GdPS (Pnma) / r2SCAN meta-GGA / mean on site force constant (Gd) 134 N/m / mean on site force constant (P) 152 N/m / mean on site force constant (S) 120 N/m